Calculated properties

MoVTi2Te5 (I4mm)
functional: r²SCAN+rVV10
density: 6.96 g/cm³
energy above competing phases: 335 meV/atom
cohesive energy: 4.06 eV/atom
states at Fermi level: 0.33 per eV per atom

SnGe3O8 (Immm)
functional: DFT (r2SCAN)
density: 6.42 g/cm³
energy above competing phases: 42 meV/atom
cohesive energy: 4.92 eV/atom

NdTiTe3 (Cmcm)
functional: HSE06+D3
density: 7.01 g/cm³

SnHfF8 (Cmmm)
functional: DFT (r2SCAN)
density: 5.69 g/cm³
energy above competing phases: 65 meV/atom
cohesive energy: 4.95 eV/atom

antiperovskite Mg3SbN
functional: r²SCAN+rVV10
density: 4.26 g/cm³
energy above competing phases: -57 meV/atom
cohesive energy: 3.39 eV/atom

Au2RuO6 (P42/nnm)
functional: DFT (r2SCAN)
density: 8.52 g/cm³
energy above competing phases: 94 meV/atom
cohesive energy: 3.74 eV/atom

InScBa3Sb4 (Cc)
functional: DFT (r2SCAN)
density: 5.02 g/cm³
cohesive energy: 3.62 eV/atom

Cu2PbO3 (C2/c)
functional: r²SCAN+U
density: 7.76 g/cm³

RhLaS3 (Pnma)
functional: DFT (r2SCAN)
density: 5.73 g/cm³
energy above competing phases: 8 meV/atom
cohesive energy: 5.21 eV/atom

K2VO9Se2 (Cc)
functional: DFT (r2SCAN)
density: 3.26 g/cm³
energy above competing phases: 49 meV/atom
cohesive energy: 4.16 eV/atom

CoFe3Ta2 (R-3m)
functional: DFT (r2SCAN)
density: 12.39 g/cm³
energy above competing phases: 55 meV/atom
cohesive energy: 5.85 eV/atom
states at Fermi level: 0.66 per eV per atom

ZrSrO3 (P63/mmc)
functional: DFT (r2SCAN)
density: 4.80 g/cm³
energy above competing phases: 284 meV/atom
cohesive energy: 6.51 eV/atom
experimental value: ZrSrO3 (orthorhombic-I perovskite, Pnma): density = 5.46 g/cm³ (298 K, theoretical density)

Ga8Fe4Y (I4/mmm)
functional: DFT (r2SCAN)
density: 7.51 g/cm³
cohesive energy: 3.74 eV/atom
states at Fermi level: 0.403 per eV per atom

pyrite-type PtP2
functional: r²SCAN+rVV10
density: 9.16 g/cm³
energy above competing phases: -362 meV/atom
cohesive energy: 5.20 eV/atom
experimental value: density = 9.01 g/cm³

Sn3Hf (Cmmm)
functional: DFT (r2SCAN)
density: 8.60 g/cm³
energy above competing phases: 37 meV/atom
cohesive energy: 4.20 eV/atom
states at Fermi level: 0.30 per eV per atom

NbMgSe3 (P-1)
functional: r²SCAN+rVV10
density: 5.24 g/cm³
energy above competing phases: 176 meV/atom
cohesive energy: 4.36 eV/atom
states at Fermi level: 0.10 per eV per atom

PuCmFe4 (R-3m)
functional: DFT (r2SCAN)
density: 12.00 g/cm³
energy above competing phases: 24 meV/atom
cohesive energy: 4.26 eV/atom
states at Fermi level: 1.04 per eV per atom

NbCuLi2S4 (I-4)
functional: DFT (r2SCAN)
density: 3.01 g/cm³
cohesive energy: 4.27 eV/atom

Y2TiN2 (P-3m1)
functional: DFT (r2SCAN)
density: 5.35 g/cm³
energy above competing phases: 226 meV/atom
cohesive energy: 5.89 eV/atom
states at Fermi level: 0.27 per eV per atom

Cu2TaSrAs3 (P2221)
functional: r²SCAN+rVV10
density: 7.02 g/cm³
energy above competing phases: 99 meV/atom
cohesive energy: 4.51 eV/atom
states at Fermi level: 0.10 per eV per atom

BaSrCa2Re4O12 (P42mc)
functional: hybrid DFT (HSE06)
density: 8.39 g/cm³
energy above competing phases: 41 meV/atom

Ir4Ge3 (I-43d)
functional: DFT (r2SCAN)
density: 13.96 g/cm³
energy above competing phases: 485 meV/atom
cohesive energy: 5.54 eV/atom
states at Fermi level: 0.70 per eV per atom

Be3Mo (R-3m)
functional: DFT (r2SCAN)
density: 5.31 g/cm³
cohesive energy: 4.51 eV/atom
states at Fermi level: 0.19 per eV per atom

CoBiBa2O5 (P1)
functional: r²SCAN+U
density: 6.87 g/cm³